gas-phase dissociation MoCl5(NHtBu) → MoCl5 + NHtBu; B2GP-PLYP-D3(BJ)//ωB97X-D3(BJ) (remark: not checked against measurements; the neutral has a lower form); bond dissociation energy at 0 K 1.92 eV
the gas-phase dissociation 1,3-C4H6 → CH2CHCCH2 + H, parent molecule: 1,3-butadiene; B2GP-PLYP-D3(BJ)//ωB97X-D3(BJ) (remark: not checked against measurements); bond dissociation energy at 0 K 4.22 eV
gas-phase InCl<sub>2</sub>(NH<sub>3</sub>) fragmentation yielding InCl<sub>2</sub> and NH<sub>3</sub>; r2SCAN-D4//ωB97X-D3(BJ) (remark: not checked against measurements); bond dissociation energy at 0 K 0.91 eV
the gas-phase dissociation InMe2(OH2) → InMe2 + H2O; B2GP-PLYP-D3(BJ)//ωB97X-D3(BJ) (remark: not checked against measurements); bond dissociation energy at 0 K 0.27 eV
gas-phase dissociation GeHMeCl2 → GeHCl2 + CH3; r2SCAN-D4//ωB97X-D3(BJ) (remark: not checked against measurements); bond dissociation energy at 0 K 3.09 eV
vapor-phase elimination of atomic H from GeH<sub>3</sub>(SiH<sub>3</sub>) to give GeH<sub>2</sub>(SiH<sub>3</sub>); PBE0-D3(BJ)//ωB97X-D3(BJ) (remark: not checked against measurements); bond dissociation energy at 0 K 3.34 eV
gas-phase dissociation Si(OEt) → Si + OEt; r2SCAN-D4//ωB97X-D3(BJ) (remark: not checked against measurements; a structure keeps a stray imaginary mode); bond dissociation energy at 0 K 4.36 eV
gas-phase dissociation PhCF3 → Ph + CF3, parent molecule: trifluoromethylbenzene; r2SCAN-D4//ωB97X-D3(BJ) (remark: not checked against measurements); bond dissociation energy at 0 K 4.35 eV
the gas-phase dissociation WHCl2 → WHCl + Cl; CCSD(T)//ωB97X-D3(BJ) (remark: not checked against measurements); bond dissociation energy at 0 K 4.47 eV
gas-phase RhH(PF<sub>3</sub>)<sub>4</sub> fragmentation yielding RhH(PF<sub>3</sub>)<sub>3</sub> and PF<sub>3</sub>; ωB97M-V//ωB97X-D3(BJ) (remark: not checked against measurements); bond dissociation energy at 0 K 1.29 eV
the gas-phase dissociation MoCpF2 → MoCpF + F; r2SCAN-D4//ωB97X-D3(BJ) (remark: not checked against measurements; a ground state's spin is unsure); bond dissociation energy at 0 K 4.95 eV
the gas-phase dissociation GaCl3(NCMe) → GaCl2(NCMe) + Cl, NCMe: acetonitrile; B2GP-PLYP-D3(BJ)//ωB97X-D3(BJ) (remark: not checked against measurements); bond dissociation energy at 0 K 4.45 eV
the gas-phase dissociation MoOCl(OH) → MoO(OH) + Cl; PBE0-D3(BJ)//ωB97X-D3(BJ) (remark: not checked against measurements); bond dissociation energy at 0 K 4.29 eV
gas-phase W(CO)(PH<sub>3</sub>) fragmentation yielding W(PH<sub>3</sub>) and CO; ωB97M-V//ωB97X-D3(BJ) (remark: not checked against measurements; a ground state's spin is unsure); bond dissociation energy at 0 K 1.34 eV
gas-phase dissociation Si(SiMe3)F2 → SiF2 + SiMe3; ωB97M-V//ωB97X-D3(BJ) (remark: not checked against measurements); bond dissociation energy at 0 K 1.27 eV
gas-phase dissociation BH2(SMe) → BH2 + SMe; ωB97M-V//ωB97X-D3(BJ) (remark: not checked against measurements); bond dissociation energy at 0 K 4.81 eV